Q: What does rev-vdW-DF2 give for the reaction Ir(hfac)* + H* → Ir* + Hhfac* on Ir(211) (Hhfac: hexafluoroacetylacetone (enol), hfac: hexafluoroacetylacetonate) (remark: the saddle is only one stage's, and another may be higher; DFT didn't follow the whole path)?
A: The Ir–C distance in the transition state, breaking bond is 3.11 Å, the O–H distance in the transition state, forming bond is 0.98 Å, the rigid-slab imaginary frequency at the first-order saddle point, given as a positive number is 28 1/cm, the net Bader charge of the adsorbate at the transition state is -0.63 e and the zero-point energy correction to the forward activation energy is 0.11 eV.

Task: estimate the PBEsol + Boltzmann transport with a constant mean free path result for tetragonal Zr2Sb [I4/mmm, #139] (at the r2SCAN equilibrium geometry) (remark: the same calculation in r2SCAN missed its lab check; so anisotropic that a polycrystal's value can lie far from the mean).
Answer: ordinary RH at 295 K (H ∥ a, low-field limit, negative if electron-like) 3.86 ×10⁻¹⁰ m³/C, 295 K low-field ordinary Hall coefficient (B along c, electrons negative, holes positive) 0.207 ×10⁻¹⁰ m³/C and orientation-averaged normal Hall coefficient at 295 K (low field, negative for n-type conduction) 2.64 ×10⁻¹⁰ m³/C

Q: What does RPBE give for a 4-atom Rh cluster on bare TiC(100) (lowest form found, unreacted with the surface) (remark: the same calculation in r2SCAN+rVV10 missed its lab check; rests on an intact structure that is metastable against reacting with the surface)?
A: The average adatom–adatom binding energy per atom of the cluster, isolated-adatom reference (positive = attractive) is 0.53 eV, the dissociation energy for loss of one atom as an isolated adatom is 0.74 eV, the E_f/atom, referenced to the bulk metal is 0.82 eV, the binding energy per atom relative to free atoms (positive = bound) is 4.17 eV and the E_2 + E_2 − EN (adsorbed clusters, N the total number of atoms) is 0.66 eV.

Task: estimate the ωB97M-V//ωB97X-D3(BJ) result for the gas-phase oxidative addition MoCp2 + SiH2Cl2 → Mo(SiH2Cl)Cp2Cl.
Answer: Eckart tunnelling correction κ (triplet path, highest transition state, 100 °C) 1, Eckart tunnelling correction κ (triplet path, highest transition state, 200 °C) 1, Eckart tunnelling correction κ (triplet path, highest transition state, 300 °C) 1 and Eckart tunnelling correction κ (triplet path, highest transition state, 400 °C) 1

Q: What does r2SCAN with semicore states give for an O atom (bonded to 1 In and 3 Zn at 1.97 to 2.16 Å) in non-crystalline In–Ga–Zn oxide with [In]:[Ga]:[Zn] = 2:1:1 (quenched structure 5, no defects) (remark: such values missed their lab check; a learned potential made the glass)?
A: The electric quadrupole coupling constant C_Q of the O-17 nucleus is 3.04 MHz.

Q: What does RPBE give for orthorhombic NbPd2 [Immm, #71] (remark: not checked against measurements)?
A: The a-axis ρ₀λ figure of merit in the constant-mean-free-path approximation is 6.34 ×10⁻¹⁶ Ω m², the resistivity–mean free path product for transport along b, constant-λ approximation is 8.32 ×10⁻¹⁶ Ω m², the ρλ along the c axis at constant λ is 16.0 ×10⁻¹⁶ Ω m² and the ρλ averaged over directions at constant λ is 8.81 ×10⁻¹⁶ Ω m².

Task: estimate the scalar-relativistic r2SCAN result for an isolated neutral Sr–Ru atom pair (lowest-energy state found, ratio of the interatomic potential to the unscreened nuclear repulsion) (remark: not checked against measurements).
Answer: V(r)/[Z₁Z₂e²/(4πε₀r)] at a separation of 0.3 Å 0.126, V(r)/[Z₁Z₂e²/(4πε₀r)] at a separation of 0.35 Å 0.0993, V(r)/[Z₁Z₂e²/(4πε₀r)] at a separation of 0.45 Å 0.0641, V(r)/[Z₁Z₂e²/(4πε₀r)] at a separation of 0.5 Å 0.0510, V(r)/[Z₁Z₂e²/(4πε₀r)] at a separation of 0.6 Å 0.0340 and V(r)/[Z₁Z₂e²/(4πε₀r)] at a separation of 0.7 Å 0.0238

Task: estimate the PBE0-D3(BJ)//ωB97X-D3(BJ) result for the gas-phase dissociative ionization e⁻ + Si(OH)(OEt)2 → Si(OH)(OEt) + OEt⁺ (rearranged) + 2 e⁻ (remark: not checked against measurements).
Answer: thermochemical onset at 0 K 9.17 eV

Q: What does r2SCAN with spin–orbit coupling + Boltzmann transport with a constant relaxation time give for tetragonal NiRhAs [P4/nmm, #129] (at the r2SCAN equilibrium geometry) (remark: the same calculation in r2SCAN missed its lab check on Hall coefficients for a constant mean free path)?
A: The ordinary RH at 295 K (H ∥ a, low-field limit, negative if electron-like) is -3.76 ×10⁻¹⁰ m³/C, the 295 K low-field ordinary Hall coefficient (B along c, electrons negative, holes positive) is 2.38 ×10⁻¹⁰ m³/C and the orientation-averaged normal Hall coefficient at 295 K (low field, negative for n-type conduction) is -1.71 ×10⁻¹⁰ m³/C.

Q: What does HSE06 on r2SCAN+rVV10 geometries give for a free-standing (010) film of 6 cation layers cut from monoclinic (P21/c) Hf0.5Zr0.5O2 (Hf and Zr in alternate planes, with 1 HF taken up on each face per 27 Å² cell) (remark: not checked against measurements; sensitive to the arrangement of H; the k-mesh can miss a band edge)?
A: The bulk-referenced electron affinity (average of the two surfaces) is 3.25 eV.

Q: What does r2SCAN give for a vacant Ti site in amorphous Ti42Si8N50 (averaged over sites) (remark: not checked against measurements; a learned potential made the glass; sites were chosen for an easy hop of the host's atom)?
A: The formation energy under Ti-rich conditions (μ_Ti set to bulk Ti) is 3.44 eV.

Task: estimate the PBE0-D3(BJ)//ωB97X-D3(BJ) result for the gas-phase dissociative electron attachment e⁻ + ZrPhCl3 → ZrCl3 + Ph⁻ (remark: not checked against measurements).
Answer: thermochemical onset at 0 K 2.45 eV

Q: What does r2SCAN-D4/SMD//B3LYP-D4 with no outer waters give for the aqueous conversion of [Al(C6H8N3O2)(H2O)3]²⁺ (octahedral, singlet, ligand bound by 1 amine N, 1 carboxyl O and 1 ring N, protonated at ring N) to [Al(C6H9N3O2)(OH)(H2O)3]²⁺ (octahedral, singlet, ligand bound by 1 carboxyl O and 1 ring N, protonated at amine N and ring N) (balanced by liquid water; ligand, in any protonation state: L-histidinate) (remark: not checked against measurements)?
A: The standard Gibbs free energy change at 25 °C is 7.8 kJ/mol.

Q: What does HSE06 give for oxygen interstitial (O_i) in a-InGaZnO4 quenched at a rate of 270 K/ps (at a site where it rests at charge 0 as a peroxide ion, with O bonded to Zn at 2.00 Å, In at 2.09 Å, and O bonded to In at 2.12 Å, Zn at 2.27 Å, Zn at 2.32 Å) (remark: a learned potential made the glass; not checked against measurements, and a related check on crystals missed; a single hole may be bound too weakly; one site in one model; includes a lasting rearrangement of the glass)?
A: The correlation energy U is 0.49 eV.

Q: What does r2SCAN+rVV10 give for perovskite-phase SrZrO3 with Ca occupying 2 of the Sr sites in 8 formula units (one SQS supercell relaxed to zero stress, P21/m symmetry) (remark: not checked against measurements)?
A: The maximum displacement of oxygen atoms from their ideal sites is 0.59 Å.

Q: What does harmonic transition-state theory on RPBE//rev-vdW-DF2 give for the reaction SiH3N(CH3)2* → SiH2N(CH3)2* + H* on Co/Si-terminated CoSi(100) precovered with 1.3 iPr-amd per nm² (1.56 nm² cell, iPr-amd: N,N'-diisopropylacetamidinate) (remark: may be too fast, as any rise to the separated fragments isn't counted)?
A: The log10(reaction probability per collision from the gas) at 300 °C, site blocking by the layer ignored is -12.2.

Q: What does transition-state theory on ωB97M-V//r2SCAN+rVV10 give for bis(cyclopentadienyl)dimethylhafnium adsorbed on a full inhibitor layer of acetic acid (bound by AcOH + OH* → C2H3O2* + H2O; 6.7 per nm²), less one molecule per cell, on amorphous HfO2 with 6.7 OH per nm² (1.19 nm² cell) (remark: not checked against measurements; one patch of a glass that a learned potential made; with estimated vibrations)?
A: The Arrhenius activation energy for molecular desorption (250 °C) is 0.74 eV, the log10(k_des/s⁻¹) for molecular desorption at 150 °C is 8.9, the log10(k_des/s⁻¹) for molecular desorption at 250 °C is 10.6 and the log10(k_des/s⁻¹) for molecular desorption at 350 °C is 11.8.

Q: What does LAK give for TaN(001)/m-HfO2(001)/TaN(001) stack with an interstitial O (m-HfO2, interface 1, distance to outer electrode plane 7.5 Å, defect density 7.5×10¹³/cm²) (remark: one site in one model; the defect moves or rebonds away from this site)?
A: The formal charge state of the defect at the electrode's EF is 0.00 e, the number of electrons transferred from the defect to the electrode (Bader) is 0.02 and the oxygen Bader charge is -1.39 e.

Q: What does TASK give for RhSi [Pnma] (remark: not checked against measurements)?
A: The a-axis ρ₀λ figure of merit in the constant-mean-free-path approximation is 108 ×10⁻¹⁶ Ω m², the resistivity–mean free path product for transport along b, constant-λ approximation is 14.5 ×10⁻¹⁶ Ω m², the ρλ along the c axis at constant λ is 31.2 ×10⁻¹⁶ Ω m² and the ρλ averaged over directions at constant λ is 27.2 ×10⁻¹⁶ Ω m².

Q: What does HSE06 give for a substitutional As impurity at the W site (As_W) in 2H-WS2?
A: The d_min(As–S), q = 0 is 2.38 Å, the As displacement from the ideal lattice site, charge state 0 is 0.39 Å, the d_min(As–S), q = -1 is 2.37 Å and the As displacement from the ideal lattice site, charge state -1 is 0.39 Å.

Task: estimate the HSE06 result for Al on Ga's site with added F near the interface of amorphous Al2O3 on amorphous InGaZnO4 (2.2 Å into the amorphous InGaZnO4 from interface 1) (remark: one site in one model; an unsure charge correction; includes a wider rearrangement of the stack; not checked against measurements).
Answer: binding energy (positive if bound) relative to interstitial F 6.3 Å into the amorphous InGaZnO4, Fermi level at the CBM of amorphous InGaZnO4 0.29 eV

Q: What does ωB97M-V/C-PCM//B3LYP-D4 give for the splitting of YCl2(H2O)-OY(OH)2(H2O) (Y2O3 model cluster) at the Y–O bond by H2O2 (its O–O bond remaining unbroken) under aqueous conditions (3 additional explicit waters, etchant concentration 1 mol L⁻¹, via initial coordination of the entering ligand to the metal, not the lowest route located) (remark: this method missed its lab check; rough, as a constrained structure stands in for a saddle; the metal has fewer neighbors than in many solids, so may react far more easily than its film; the metal may hold too few waters; ωB97M-V's barriers on metals are below measured ones; forms with a further bridge, which can be much lower, were left out)?
A: The overall free-energy barrier ΔG‡ (25 °C, largest climb from the reactants or any earlier minimum) is 64.6 kJ/mol.

Task: estimate the detailed balance with unit sticking on r2SCAN+rVV10//rev-vdW-DF2 result for SiF3I on the Si-terminated (021) facet of TiSi2 in the C49 structure (axis convention a < c < b) (remark: the same calculation in rev-vdW-DF2 missed its lab check on binding energies).
Answer: common logarithm of the desorption rate coefficient k_des in s⁻¹ at 200 °C 13.2, common logarithm of the desorption rate coefficient k_des in s⁻¹ at 300 °C 13.7 and common logarithm of the desorption rate coefficient k_des in s⁻¹ at 400 °C 13.9

Task: estimate the RPBE//rev-vdW-DF2 result for WO(OH)(a) → WO(a) + OH(a) at the Si-terminated WSi2(112) surface, tetragonal polymorph.
Answer: energy barrier for the surface reaction from the adsorbed initial state 0.30 eV